DFT results

DFT (r2SCAN) run on wurtzite InN, Ti substituting for In finished: distance between Ti and its nearest neighbor N in the +1 charge state = 1.95 Å, displacement of Ti from the lattice site in charge state +1 = 0.01 Å
transition-state theory on optB88-vdW//r2SCAN+rVV10 run on amorphous SiO2 with 4.1 OH per nm², reaction O-[C5H13O2Si]* + HfCp2Me2 → O-Hf(C5H5)2Me* + [C5H13O2Si]Me (HfCp2Me2 = bis(cyclopentadienyl)dimethylhafnium) at a full inhibitor layer of trimethoxy(propyl)silane (bound by Si(nPr)(OMe)3 + H* → SiC5H13O2* + CH4O; 2.8 per nm²), 1.45 nm² cell, gas at 10 Pa (remark: not checked against measurements; from a constrained structure, not a true saddle; one patch of a glass that a learned potential made; the final products' energy is unknown; the slab has a lower form; with estimated vibrations) finished: log10 of the site-normalized net reaction rate in s⁻¹ at 150 °C, with competing channels neglected = -31.9, log10 of the site-normalized net reaction rate in s⁻¹ at 250 °C, with competing channels neglected = -26.2, log10 of the site-normalized net reaction rate in s⁻¹ at 350 °C, with competing channels neglected = -22.3
DFT-LDA run on Be-substituted wurtzite ZnO (25% cation-site substitution), fully relaxed, single Zn36Be12O48 SQS, single domain (remark: the same calculation in r2SCAN+rVV10 missed its lab check) finished: piezoelectric coefficient d31 = -4.0 pm/V, piezoelectric coefficient d15 = -8.8 pm/V
DFT (r2SCAN) run on β-Si3N4 (space group No. 176), P-H pair (P_Si–H_i), defect charge of 0 (remark: such values missed their lab check) finished: initial-state N 1s core-level binding energy shift relative to the pristine crystal, averaged over 2 atoms at 1.7 Å from the defect center (lower value of 2 inequivalent site types at that distance) = 0.40 eV, N 1s BE shift vs. defect-free bulk in the initial-state approximation (single atom 1.7 Å from the defect centre, higher-valued of 2 environments at this distance) = 0.49 eV, initial-state ΔBE(N 1s) vs. defect-free crystal (single atom at r = 2.1 Å from defect center) = -0.44 eV, initial-state E_B(defective) − E_B(pristine) for Si 2p, averaged over 2 atoms 2.8 Å from the defect center = 0.18 eV, initial-state E_B(defective) − E_B(pristine) for Si 2p, averaged over 2 atoms 3.0 Å from the defect center = 0.05 eV, initial-state E_B(defective) − E_B(pristine) for Si 2p, averaged over 2 atoms 3.1 Å from the defect center = 0.04 eV
LAK on r2SCAN geometries run on amorphous In-Ga-Zn oxide (In:Ga:Zn = 3:1:1), O atom (bonded to 2 In and 2 Zn; 2.69 Å from the defect) at an O vacancy (charge +2; the missing O was bonded to 1 In and 3 Zn; nearest metals Zn at 2.2 Å, Zn at 2.6 Å, In at 2.7 Å, Zn at 2.7 Å and Zn at 3.3 Å) (remark: such values missed their lab check; a learned potential made the glass) finished: ¹⁷O NMR quadrupolar coupling parameter C_Q = 4.79 MHz
HSE06 on r2SCAN geometries run on InGaZnO4 in the amorphous state, O atom (bonded to 1 In, 1 Ga and 1 Zn; to 1 In, 2 Ga and 1 Zn without the defect; 2.74 Å from the defect) at an O vacancy (charge +2; the missing O was bonded to 1 Ga and 2 Zn; nearest metals Zn at 2.0 Å, Zn at 2.0 Å, Ga at 2.6 Å, Ga at 2.9 Å and In at 3.7 Å) (remark: such values missed their lab check; a learned potential made the glass; includes a lasting rearrangement of the glass) finished: ¹⁷O NMR quadrupolar coupling parameter C_Q = 4.36 MHz
r2SCAN+rVV10 run on parallel bilayer of BN midway between Ab Bc and Ab Ca stacking, biaxially strained by -1%, stacking written from the bottom layer up, anion sites capitalized (remark: not checked against measurements) finished: energy relative to Ab Bc stacking = 4.33 meV per unit cell, vertical distance between the nearest atomic planes of adjacent layers = 3.328 Å
rev-vdW-DF2 run on SiH3SiH2 on δ-Ni2Si(100), Ni-terminated, in the b < a < c axis setting (remark: this method missed its lab check; a bond is so stretched that an adsorbate may be little more than its pieces) finished: formation energy (reference species: SiH4(g), H2(g)) = -2.75 eV
rev-vdW-DF2//r2SCAN+rVV10 run on a-HfO2 with a surface OH coverage of 6.7 per nm², reaction SiPh(OMe)3 → SiPh(OMe)2* + OMe* (SiPh(OMe)3 = trimethoxy(phenyl)silane), in-plane cell area 1.19 nm² (remark: r2SCAN+rVV10 missed its lab check on barriers; a lower path may exist; a proton moves first, over the path's highest saddle; one patch of a glass that a learned potential made) finished: transition-state energy of a proton's move on adsorption (relative to the separated reactants) = -0.88 eV
HSE06-D3(BJ)//r2SCAN+rVV10 run on clean Si(001) 2×1, reaction PH3(g) → PH2* + H* (dissociative adsorption) at neighbouring atoms of two dimers in one row (bare Ge and bare Ge), in-plane supercell area 2.36 nm² (remark: r2SCAN+rVV10 missed its lab check on barriers; a higher saddle may lie on the way; the path was followed in a higher electronic state) finished: ΔE_TS with reactants at infinite separation as reference = -0.22 eV, reverse barrier = 1.29 eV
DFT (PBEsol) run on perovskite (SrTiO3)_8 cell with 1 Sr missing and Nb occupying 2 of the Ti positions, minimum-energy configuration among those sampled, fully optimized, P2 symmetry, a ≤ b ≤ c in pseudocubic notation, monodomain, clamped-cell response at 0 K (remark: the same calculation in r2SCAN+rVV10 missed its lab check; a very soft mode makes the permittivity uncertain along one axis; the cell is polar, so this may be a frozen ferroelectric's response; omits the quantum motion that keeps real SrTiO3 non-polar) finished: average static permittivity ⟨ε_s⟩ = 330, static dielectric constant ε_0 in the a direction = 440, ε_b(0) = 475, static permittivity ε_c = 76.8
LAK ΔSCF on r2SCAN geometries run on non-crystalline In–Ga–Zn oxide with [In]:[Ga]:[Zn] = 2:1:2, random atom, defect-free (remark: not checked against measurements; a learned potential made the glass) finished: average O 1s BE shift for the 4 sites with 2 Ga and 1 Zn nearest neighbors (vs. the O mean in the defect-free film) = 0.19 eV, average O 1s BE shift for the 3 sites with 1 Ga and 3 Zn nearest neighbors (vs. the O mean in the defect-free film) = 0.19 eV, average O 1s BE shift for the 5 sites with 2 In and 2 Zn nearest neighbors (vs. the O mean in the defect-free film) = 0.00 eV, average O 1s BE shift for the 4 sites with 3 In and 1 Zn nearest neighbors (vs. the O mean in the defect-free film) = -0.13 eV, site-averaged O 1s CLS in 1 In + 1 Ga + 1 Zn coordination (4 sites, site BE minus mean O BE in the defect-free film) = -0.13 eV, average Zn 2p binding energy shift of 8 sites with respect to the Zn average in the defect-free film = 0.02 eV
harmonic transition-state theory on optB88-vdW//rev-vdW-DF2 run on the reaction MoOBr4* → MoBr4* + O* on Si-terminated tetragonal MoSi2(112) (remark: the same calculation in rev-vdW-DF2 missed its lab check on barriers; the surface itself rearranges; a lower path, on which other bonds change too, may exist; only an estimate, as no saddle converged) finished: lg(k_fwd/s⁻¹) at 200 °C = 8.6, lg(k_fwd/s⁻¹) at 300 °C = 9.2, lg(k_fwd/s⁻¹) at 400 °C = 9.7
PBE0-D3(BJ)//ωB97X-D3(BJ) run on gas-phase dissociative electron attachment e⁻ + HfCl(OEt) → Hf(OEt) + Cl⁻ (remark: not checked against measurements; the spin-orbit correction may lower a closed shell slightly too much) finished: thermochemical threshold at 0 K = 1.62 eV
r2SCAN+rVV10 run on CH2F2 adsorption complex on clean Cu(111), non-dissociative adsorption, θ = 1.14 nm⁻² (remark: this method missed its lab check) finished: binding energy to the surface (negative if bound) = -0.27 eV
HISS run on dangling bond on an O atom bonded to two Hf, near the interface between amorphous HfO2 and 1L WS2, 1.1 Å into the amorphous HfO2 from interface 2, total charge 0, reaction: O-H + H′2 → O-H′ + HH′ (remark: one path at one site in one model; not checked against measurements) finished: forward energy barrier = 3.05 eV, reverse barrier = 3.06 eV, reaction energy, ΔE = 0.00 eV
PBEsol on r2SCAN+rVV10 geometries run on unsupported (011) nanosheet comprising 8 cationic layers of orthorhombic Pca21-Hf0.5Zr0.5O2, polar axis along c, alternating Hf and Zr planes, 3 NH3 adsorbed per 37 Å² surface cell on each side (remark: not checked against measurements; some molecules are loosely bound and turn easily; sensitive to the arrangement of H) finished: vacuum level offset ΔE_vac (positive polar face minus negative polar face) = -0.77 eV
r2SCAN-D4//ωB97X-D3(BJ) run on gas-phase dissociative electron attachment e⁻ + ZnMe(SiH3) → ZnMe⁻ + SiH3 (remark: not checked against measurements) finished: thermochemical threshold at 0 K = 2.09 eV
ωB97X-D3(BJ) run on gaseous Mo(iPrCp)2H⁺, singlet, rearranged, cation of: hydridobis(isopropylcyclopentadienyl)molybdenum (remark: a ground state's spin is unsure) finished: shortest Mo–C distance = 2.234 Å, shortest Mo–H distance = 1.655 Å
PBEsol ΔSCF on r2SCAN+rVV10 geometries run on p(2×1)-O/Mo(110) (0.5 ML, threefold hollow), F atom (bonded to C, and to Mo of the surface; one of 3 alike) of intact adsorbed hexafluorobutadiene, surface coverage 0.89 nm⁻² (remark: not checked against measurements; a bond of the surface opens) finished: shift in fluorine 1s binding energy, referred to the vacuum level by adding the adsorbate-free surface's work function, from that of C-bonded F lying 1.31 Å from its heavy neighbor in C4F6 vapor = -3.68 eV
r2SCAN+rVV10 run on iridium cluster (n = 5) on a bare RuAl(110) substrate, non-reacted adsorption configuration (remark: this method missed its lab check; a larger cell may hold a lower, longer shape; the slab's magnetism may be an artefact) finished: energy of the heaped or upright form less the flat-lying form = 1.16 eV
RPBE run on O at the Σ5 (310)[001] symmetric tilt grain boundary in fcc Ir, 1.07 solute atoms per nm² (remark: the same calculation in r2SCAN missed its lab check) finished: solute segregation energy from its most stable site in bulk Ir to the most favourable segregation site (negative for exothermic segregation) = -1.26 eV
r2SCAN+rVV10 run on short-circuited CoSi2(111)/HfO2(111)/CoSi2(111) capacitor with a ferroelectric Pca2_1 film and Si-terminated electrodes, 6 cation planes thick, fluorite-type CoSi2 strained to fit the film, abrupt single-domain model, polarization counted from cubic fluorite, planes counted from the interface that the polarization points away from (remark: not checked against measurements; the electrode is strained by up to 5.3%) finished: layer-projected DOS at the Fermi energy, cation layer 1 = 0.025 per eV per cation, layer-projected DOS at the Fermi energy, cation layer 2 = 0.0012 per eV per cation, layer-projected DOS at the Fermi energy, cation layer 3 = 6.5e-05 per eV per cation, layer-projected DOS at the Fermi energy, cation layer 4 = 6.2e-05 per eV per cation, layer-projected DOS at the Fermi energy, cation layer 5 = 0.0019 per eV per cation, layer-projected DOS at the Fermi energy, cation layer 6 = 0.031 per eV per cation
r2SCAN+rVV10 run on wurtzite ZnO with Cd on 25% of the cation sites, (0001) film at -2% biaxial strain, one quasi-random Zn36Cd12O48 cell, single domain (remark: not checked against measurements) finished: piezoelectric coefficient e33 = 1.19 C/m², piezoelectric coefficient e31 = -0.81 C/m², piezoelectric coefficient e15 = -0.64 C/m², effective thin-film piezoelectric coefficient e31,f = -1.45 C/m²